{"formula": "low-cristobalite SiO2(101) (single-silanol coverage: 4.9 nm⁻²)", "case": "band of the bend of OH bonded to Si (the lower in wavenumber of 2 such; 3 modes per cell) at the reacting site after the step O-H* + SiPh(OMe)3 → O-SiPh(OMe)2* + MeOH, cell covering 1.6 square nanometres", "xc": "r²SCAN+rVV10", "remark": "such values missed their lab check in r2SCAN+rVV10; the product may have lower forms", "harmonic wavenumber (intensity-weighted mean) [cm-1]": 916, "harmonic wavenumber with D in place of H [cm-1]": 677}
{"formula": "hydroxylated m-HfO2(001) with 7.6 bridging OH/nm²", "case": "band of the bend of OH bonded to two Hf (the 3rd highest in wavenumber of 3 such; 2 modes per cell) at the reacting site before the step O-H* + SiMe3(NMe2) → O-SiMe3* + HNMe2, cell covering 1.1 square nanometres", "xc": "r²SCAN+rVV10", "remark": "such values missed their lab check in r2SCAN+rVV10; less sure, as it couples to atoms that were held", "harmonic wavenumber (intensity-weighted mean) [cm-1]": 627}
{"formula": "amorphous Al2O3 surface model (OH coverage = 7.2 nm⁻²)", "case": "band of the rock of CH3 bonded to Si (mixed with the antisymmetric Si-C stretch of CH3 bonded to Si; the lower in wavenumber of 2 such; 2 modes per cell) at the reacting site after the step O-H* + SiMe3(NMe2) → O-SiMe3* + HNMe2, cell covering 1.1 square nanometres", "xc": "GGA-PBEsol", "remark": "such values missed their lab check in r2SCAN+rVV10; one small patch, and a learned potential made the glass; the product may have lower forms", "harmonic wavenumber (intensity-weighted mean) [cm-1]": 729}
{"formula": "β-Si3N4(0001) (NH2: 6.0 nm⁻², NH: 6.0 nm⁻²)", "case": "band of the N-H stretch of NH bonded to Mo and N (mixed with the antisymmetric N-H stretch of hydrogen-bonded NH2 bonded to N; one mode per cell) at the reacting site after the step N-MoF5* + N2H4 → N-MoF4(NHNH2)* + HF (earlier: MoF6 binds at N-H and loses F as HF; one surface proton had also moved), cell covering 1.5 square nanometres", "xc": "rev-vdW-DF2", "remark": "such values missed their lab check in r2SCAN+rVV10; the product may have lower forms", "harmonic wavenumber [cm-1]": 3396}
{"formula": "clean, 2×1-reconstructed (001) face of silicon", "case": "band of the rock of CH3 bonded to Si (mixed with the wag of SiH2 bonded to C and Ge; the lower in wavenumber of 2 such; one mode per cell) at the reacting site after the step SiH3CH3(g) → SiH2CH3* + H* (at neighbouring atoms of two dimers in one row (bare Si and bare Ge)), cell covering 2.4 square nanometres", "xc": "rev-vdW-DF2", "remark": "the product may have lower forms", "harmonic wavenumber [cm-1]": 827}
{"formula": "2H-aluminum nitride", "case": "vacancy-H pair (V_Al–H_i), charge 0, Cs symmetry, local vibrational mode: the highest of 3, mainly a stretch of N-H", "xc": "r²SCAN", "remark": "the ground state's spin is unsure", "harmonic wavenumber [cm-1]": 3344, "harmonic wavenumber (D in place of the defect's H) [cm-1]": 2440, "harmonic wavenumber (¹⁵N in place of ¹⁴N at an N 1.03 Å from the defect's H) [cm-1]": 3336}
{"formula": "clean Cu(111) surface", "case": "band of the C-H stretch of CH bonded to two C and Cu (one mode per cell) at the reacting site after the step aniline → NHPh* + H* (aniline dissociates at a bond to H), cell covering 0.9 square nanometres", "xc": "rev-vdW-DF2", "remark": "such values missed their lab check in r2SCAN+rVV10; the product may have lower forms", "harmonic wavenumber [cm-1]": 3023}
{"formula": "4H-silicon carbide", "sg": "No. 186", "case": "C-Si pair (C_Si–Si_C), 4H polytype, charge 0, Cs symmetry, local vibrational mode: the 4th highest of 4, mainly a stretch of C-C, in a phonon gap", "xc": "r²SCAN", "remark": "its lab check passed, but had no case like this", "harmonic wavenumber [cm-1]": 698, "harmonic wavenumber (¹³C in place of ¹²C at the defect's C) [cm-1]": 696, "harmonic wavenumber (¹³C in place of ¹²C at a C 1.67 Å from the defect's C) [cm-1]": 682}
{"formula": "gaseous CFClI⁻", "case": "singlet, anion of: chlorofluoroiodomethyl radical", "xc": "ωB97X-D3(BJ)", "harmonic wavenumber (mode 1 of 6 in ascending order) [cm-1]": 121, "harmonic wavenumber (mode 2 of 6 in ascending order) [cm-1]": 194, "harmonic wavenumber (mode 3 of 6 in ascending order) [cm-1]": 360, "harmonic wavenumber (mode 4 of 6 in ascending order) [cm-1]": 442, "harmonic wavenumber (mode 5 of 6 in ascending order) [cm-1]": 585, "harmonic wavenumber (mode 6 of 6 in ascending order) [cm-1]": 976}
{"formula": "diamond-cubic germanium", "sg": "No. 227", "case": "N-P pair (N_Ge–P_Ge), at the measured lattice, charge 0, C3v symmetry, local vibrational mode: the 2nd highest of 3, 2-fold degenerate", "xc": "r²SCAN", "harmonic wavenumber [cm-1]": 345, "harmonic wavenumber (64-site cell, one k-point) [cm-1]": 349}
{"formula": "wurtzite zinc oxide", "case": "N-vacancy pair (N_O–V_O), charge -1, Cs symmetry, local vibrational mode: the 3rd highest of 3, mainly a stretch of Zn-N", "xc": "HSE06 at r²SCAN's lattice", "remark": "its lab check passed, but had no case like this; may lie within the host's longitudinal optical band", "harmonic wavenumber [cm-1]": 616}
{"formula": "InGaZnO4", "sg": "P2/m", "case": "Si on Ga's site next to a vacancy of In, Ga and Zn ordered in rows, charge -2, C1 symmetry, local vibrational mode: the 2nd highest of 4, mainly a stretch of O-Si", "xc": "HSE06 at r²SCAN's lattice", "remark": "its lab check passed, but had no case like this", "harmonic wavenumber [cm-1]": 886}
{"formula": "rhombohedral perovskite lanthanum aluminate", "case": "N-vacancy pair (N_O–V_La), charge +2, C1 symmetry, local vibrational mode: the 2nd highest of 3 found about its light atoms, an asymmetric O-N-O stretch", "xc": "RPBE at r²SCAN's lattice", "remark": "its lab check passed, but had no case like this; the structure may be metastable in r2SCAN; further local modes may be missing", "harmonic wavenumber [cm-1]": 1030}
{"formula": "clean Ru(0001) surface", "case": "band of the twist of NH2 bonded to N and Ru (mixed with the rock of NH2 bonded to N and Ru; one mode per cell) at the reacting site after the step N2H4 → NHNH2* + H* (N2H4 dissociates at a bond to H), cell covering 1.0 square nanometres", "xc": "r²SCAN+rVV10", "remark": "such values missed their lab check in r2SCAN+rVV10; the product may have lower forms", "harmonic wavenumber [cm-1]": 1222, "harmonic wavenumber with D in place of H [cm-1]": 925}